Calculated properties

compound, system, method, remark, energy of the sextet relative to the doublet [kJ/mol], energy of the quartet relative to the doublet [kJ/mol]
gaseous Fe(nacnac)3, "nacnac: N,N'-dimethyl-2,4-pentanediiminato", ωB97M(2)//PBE0-D3(BJ), a ground state's spin is unsure, 102.7, 100.0